## AlPO4 (space group P-4m2)
r2SCAN meta-GGA results
net magnetic moment μ: 0.00 μB/atom

## GeRu2O5 (space group Pmn21)
r2SCAN meta-GGA results
net magnetic moment μ: 0.04 μB/atom

## HgGeTe (space group P3m1)
r2SCAN+rVV10 results
net magnetic moment μ: 0.00 μB/atom

## silicon nitride (space group P-3m1)
r2SCAN meta-GGA results
net magnetic moment μ: 0.00 μB/atom